Computed values

(100) Na$_{2}$PtS$_{2}$ surface [Cmc2$_{1}$, #36], t$_{film}$ = 3.6 Å / r2SCAN meta-GGA / surface energy 0.7 J/m²
LaAu$_{3}$In$_{4}$ [P4/mmm, #123] / r2SCAN+SOC / density of states within about 0.4 eV of the Fermi level 0.408 states/eV per atom
Mg$_{2}$CdSe$_{3}$ [C2/m, #12] / HSE06 hybrid DFT / volume 21 Å³ per atom
Hf$_{2}$TaAu [P4/mmm, #123] / PET-MAD-S 1.6 (machine-learned potential) (remark: doubtful: it relaxed to a cell whose proportions differ from the given one's by over 8%) / volume 20 Å³ per atom
Co$_{3}$CuAl$_{2}$ [P3m1, #156] / EAM (force field) (remark: doubtful: it relaxed to a cell whose proportions differ from the given one's by over 8%) / volume 13 Å³ per atom
ScPdAuCu [I$\bar{4}$m2, #119], Ni$_\text{Pd}$, 1 in every 8 substituted / r2SCAN meta-GGA / substitution energy 0.9 eV
Ba2Mn2Rh2As3P [C2] / DFT (PBEsol) / density 7.127 g/cm³ / mean distance to the nearest neighbour 2.512 Å / lattice constant a 5.669 Å / lattice constant b 12.26 Å / lattice constant c 5.674 Å / β of the conventional cell 90.26 °
cuprite (Cu$_{2}$O), Sn$_\text{Cu}$, 1 in every 16 substituted / mBEEF (remark: doubtful: it includes the strain energy of another functional's geometry) / substitution energy 0.6 eV
Nb$_{4}$Mn$_{4}$Ru$_{4}$AlGa$_{3}$ [P$\bar{4}$3m, #215] / OFR2 / magnetic moment 0.2 μB per atom
In$_{2}$AlSb$_{3}$ [Pmmn, #59] / HSE12s / density of states within about 0.4 eV of the Fermi level 0.289 states/eV per atom
CaCo2SiP [I4mm], neutral Co-on-Si antisite, 25-atom cell, from the pure elements / r2SCAN meta-GGA / formation energy 2.5 eV
SnP2O6F2 [P-3], sheet, 2 layers / r2SCAN+D3(BJ) / cleavage energy 0.2 J/m²
Cd2SnO4 [Pbam] / HSE06 hybrid DFT / theoretical widest gap near the Fermi level 2.087 eV / theoretical gap between filled and empty levels 2.087 eV
Ti$_{2}$WMoS$_{8}$ [Pmm2, #25], Mo$_\text{Ti}^{0}$ (site 1 of 2), 24-atom supercell, referenced to the pure elements / HSE06+D3(BJ) (remark: doubtful: it includes the strain energy of another functional's geometry) / formation energy 0.9 eV
TiNbSi4 [C2/m] / MACE-MPA-0 (machine-learned potential) / volume 15 Å³ per atom
triclinic AgCN4H4 [P-1, No. 2], neutral nitrogen on the silver site, supercell size: 40 atoms / r2SCAN+D4 (remark: doubtful: differences from other cells or methods may come from unequal k-meshes, smearings or other settings) / largest spin moment on one atom 0.812 μB